DFT (r2SCAN) run on dipalladium silicide (space group I4/mmm, No. 139) finished: rigidity modulus = 45.0 GPa, Young's modulus of elasticity = 124 GPa, Poisson ratio (ν) = 0.38, crystallographic density D_x = 8.71 g/cm^3, K = 173 GPa, universal anisotropy index A^U = 0.79; vs measured: Pd2Si (hexagonal, large cell, P-62m): density = 9.46 g/cm³
r2SCAN+rVV10 shifted to the HSE06 gap run on InRbCs₂As₂ (space group Ibam, No. 72) finished: long-wavelength limit of the optical refractive index n_∞ = 2.62, ε_∞ = 6.88, real refractive index (589 nm) = 3.12, static electronic birefringence = 0.135, refractive-index anisotropy at 589 nm = 0.234, direct optical absorption onset E_onset at 1 μm⁻¹ = 1.53 eV